Simulation summary

- the reaction (MeCp)* → cyclo[C(CH2)CHCHCHCH]* + H* on Rh(100): harmonic transition-state theory on RPBE//rev-vdW-DF2 log10 of the forward rate constant in s⁻¹ at 200 °C 8.7, log10 of the forward rate constant in s⁻¹ at 300 °C 9.4, log10 of the forward rate constant in s⁻¹ at 400 °C 9.8, log10 of the reverse reaction rate per site in s⁻¹ at unit coverages and 300 °C 7.2
- step NH* + O* → OH* + N* on the (100) facet of Ir: harmonic transition-state theory on r2SCAN+rVV10//rev-vdW-DF2 (remark: the same calculation in rev-vdW-DF2 missed its lab check on barriers) 200 °C forward rate constant per site at unit coverages, log10(k/s⁻¹) 8.1, 300 °C forward rate constant per site at unit coverages, log10(k/s⁻¹) 8.9, 400 °C forward rate constant per site at unit coverages, log10(k/s⁻¹) 9.4, log10 of the reverse reaction rate per site in s⁻¹ at unit coverages and 300 °C 10.6
- reaction MoH2(EtCp)2* → MoH(EtCp)2* + H* on Mo(110) precovered with 9.1 H per nm², slab cell with a surface area of 1.75 nm²: harmonic transition-state theory on r2SCAN+rVV10//rev-vdW-DF2 (remark: the same calculation in rev-vdW-DF2 missed its lab check on clean surfaces' barriers; an adsorbate's ring lies on the surface, and has nearly left its metal; may be too fast, as any rise to the separated fragments isn't counted) log10 of the forward rate constant in s⁻¹ at 200 °C 10.5, log10 of the forward rate constant in s⁻¹ at 300 °C 10.9, log10 of the forward rate constant in s⁻¹ at 400 °C 11.2